At the r2SCAN level, BaSc(BO3)2 (C2/c) shows an electrons per atom (filled shells, O 2p) of 4.9 and a band centre from the valence band top (filled shells, O 2p) of -2.49 eV.
At the r2SCAN level, Sr2MgPt3Al4 (P-4m2) shows an electrons per atom (filled shells, Pt 5d) of 9.2, a band centre from the Fermi level (filled shells, Pt 5d) of -3.62 eV, an electrons per atom (filled shells, Al 3p) of 2.4 and a band centre from the Fermi level (filled shells, Al 3p) of -2.81 eV.
According to r2SCAN, Y4Ru2CuZn (R-3m) has an electrons per atom (filled shells, Zn 3d) of 9.9 and a band centre from the Fermi level (filled shells, Zn 3d) of -7.46 eV.
According to r2SCAN+rVV10, (NH4)2SnF6 (P-3m1) has an electrons per atom (filled shells, N 2p) of 4.2, a band centre from the valence band top (filled shells, N 2p) of -5.08 eV, an electrons per atom (filled shells, H 1s) of 0.4, a band centre from the valence band top (filled shells, H 1s) of -5.14 eV, an electrons per atom (filled shells, Sn 5s) of 0.5 and a band centre from the valence band top (filled shells, Sn 5s) of -4.80 eV.
According to r2SCAN+rVV10, C11H11NO4 (P21) has an electrons per atom (filled shells, N 2p) of 3.8 and a band centre from the valence band top (filled shells, N 2p) of -5.35 eV.
At the r2SCAN level, LaSc5Zn4 (P4/mmm) shows an electrons per atom (filled shells, La 5d) of 2.7, a band centre from the Fermi level (filled shells, La 5d) of -0.96 eV, an electrons per atom (filled shells, La 4f) of 0.1, a band centre from the Fermi level (filled shells, La 4f) of -0.52 eV, an electrons per atom (filled shells, Sc 3d) of 2.0 and a band centre from the Fermi level (filled shells, Sc 3d) of -1.38 eV.
At the r2SCAN level, GdY3(PO4)4 (Cm) shows an electrons per atom (filled shells, Gd 5d) of 1.2, a band centre from the valence band top (filled shells, Gd 5d) of -3.34 eV, an electrons per atom (filled shells, Gd 4f) of 7.1, a band centre from the valence band top (filled shells, Gd 4f) of -1.93 eV, an electrons per atom (filled shells, Y 4d) of 1.1 and a band centre from the valence band top (filled shells, Y 4d) of -3.32 eV.
At the r2SCAN+rVV10 level, C12H12Cu2N8 (P21/c) shows an electrons per atom (filled shells, Cu 3d) of 9.6, a band centre from the valence band top (filled shells, Cu 3d) of -0.82 eV, an electrons per atom (filled shells, C 2p) of 2.4, a band centre from the valence band top (filled shells, C 2p) of -5.72 eV, an electrons per atom (filled shells, N 2p) of 3.5 and a band centre from the valence band top (filled shells, N 2p) of -4.90 eV.